Within DFT-PBEsol, La2CoO4 (Cmce, No. 64) (relaxed from Cmce) is found to have a magnetic moment per atom of 0.23 μ_B/atom.
Within DFT-r2SCAN, NbNi5O8 (C2/m, No. 12) is found to have a magnetic moment per atom of 0.07 μ_B/atom.
Within PBEsol+U, Nd2NiO4 (I4/mmm, No. 139) (remark: not the ground state) is found to have a magnetic moment per atom of 0.96 μ_B/atom.
A 2D slab of ordered VS1.5Se0.5 was studied in DFT-PBE, where its magnetic moment per atom equals 0.08 μ_B/atom.